Computed values

[r²SCAN] BaZn13 (space group Fm-3c): G = 58.6 GPa, Young's modulus of elasticity = 142 GPa, ν = 0.21, ρ = 7.24 g/cm³, bulk modulus = 82.1 GPa, Ranganathan–Ostoja-Starzewski anisotropy index = 0.07
[r²SCAN] ordered Sc3PSe1.5S0.5 (space group C2/m): density of states at the Fermi energy = 0.39 per eV per atom
[HSE06] calcite-type AlBO3: calculated VBM–CBM gap = 7.9 eV
[r²SCAN] CaNiAs (space group I4_1md) (remark: metallic, and in good metals electrons carry most of the heat): Pugh's ductility index (B/G) = 1.99, v_l = 5.33 km s⁻¹, transverse wave speed c_T = 2.92 km s⁻¹, mean acoustic wave velocity = 3.26 km s⁻¹, Debye temperature θ_D = 364 K, minimal lattice thermal conductivity (k_min) = 0.87 W/m-K
[r²SCAN] ZnMnSnO4 (space group P4122), 119Sn Mössbauer spectrum: δ(Sn) relative to CaSnO3 or SnO2 = 0.24 mm/s, Mössbauer quadrupole splitting of tin = -0.22 mm/s, principal component of the electric field gradient at the tin site = 2.67 ×10²¹ V/m², asymmetry parameter of the electric field gradient at Sn = 0.02
[GW (G₀W₀@r²SCAN)] orthorhombic Bi2SiO5 (space group Cmc2_1): calculated VBM–CBM gap = 4.5 eV
[r²SCAN] Zn4Al5 (space group I4/mmm): density of states at the Fermi energy = 0.35 per eV per atom
[r²SCAN] V3WMo8 (space group Immm): real part of the dielectric function at 633 nm = 0.26, ε_2 at 633 nm = 27